We ran PBEsol on a (100) slab of MnScSi (~8 Å thick, indexed on the ordered crystal's axes, outermost Mn replaced by Cr) and found that its mean nearest-neighbor separation is 2.485 Å, its distance between the outermost atomic planes is 5.664 Å and its nearest-neighbor distance between a substituted site and the rest of the film is 2.391 Å.
When the (010) surface of Al2CaO4 [P2_1/m, monoclinic] (thickness t = 5.7 Å) is calculated with HSE06, the mean nearest-neighbor separation is 1.924 Å, the geometric slab thickness excluding atomic radii is 3.930 Å and the separation of the closest pair of atoms is 1.804 Å.
When the (110) surface of FeZr3N [Cmcm, orthorhombic] (thickness t = 12.5 Å) is calculated with r2SCAN, the mean nearest-neighbor separation is 2.247 Å, the geometric slab thickness excluding atomic radii is 11.30 Å and the separation of the closest pair of atoms is 2.093 Å.
We ran r2SCAN on the (111) surface of GaSc3 [Pm-3m, cubic] (thickness t = 10.0 Å) and found that its mean nearest-neighbor separation is 2.991 Å, its geometric slab thickness excluding atomic radii is 7.709 Å and its separation of the closest pair of atoms is 2.924 Å.
When a (10-10) slab of VRbBr3 (thickness ≈ 13 Å, K substituted for the outermost Rb) is calculated with PBEsol, the mean nearest-neighbor separation is 2.765 Å, the distance between the outermost atomic planes is 10.46 Å and the nearest-neighbor distance between a substituted site and the rest of the film is 3.240 Å.
We ran HSE06 on the (11-20) surface of Cd4Se3Te [R3m] (10.9 Å film) and found that its mean nearest-neighbor separation is 2.641 Å, its geometric slab thickness excluding atomic radii is 9.749 Å and its separation of the closest pair of atoms is 2.583 Å.
We ran HSE06 on the (110) surface of Ba2CaWO6 [Fm-3m] (8.9 Å film) and found that its mean nearest-neighbor separation is 2.113 Å, its geometric slab thickness excluding atomic radii is 8.419 Å and its separation of the closest pair of atoms is 1.794 Å.
We ran r2SCAN on the (110) surface of CrMo2W [P4mm, tetragonal] (thickness t = 8.7 Å) and found that its mean nearest-neighbor separation is 2.551 Å, its geometric slab thickness excluding atomic radii is 6.572 Å and its separation of the closest pair of atoms is 2.456 Å.
We ran r2SCAN on the (110) surface of CuAu2Ti [P4/mmm, tetragonal] (thickness t = 6.3 Å) and found that its mean nearest-neighbor separation is 2.684 Å, its geometric slab thickness excluding atomic radii is 4.276 Å and its separation of the closest pair of atoms is 2.659 Å.
We ran HSE06 on the (101) surface of CaBa4F10 [I4/m, tetragonal] (thickness t = 10.2 Å) and found that its mean nearest-neighbor separation is 2.440 Å, its geometric slab thickness excluding atomic radii is 10.73 Å and its separation of the closest pair of atoms is 2.238 Å.
When the (10-10) surface of SrLa2Cu6 [P6/mmm] (19.1 Å film) is calculated with r2SCAN, the mean nearest-neighbor separation is 2.674 Å, the geometric slab thickness excluding atomic radii is 17.10 Å and the separation of the closest pair of atoms is 2.442 Å.
We ran r2SCAN on the (11-20) surface of Pd5Pt [P-6m2, hexagonal] (thickness t = 8.2 Å) and found that its mean nearest-neighbor separation is 2.651 Å, its geometric slab thickness excluding atomic radii is 6.774 Å and its separation of the closest pair of atoms is 2.588 Å.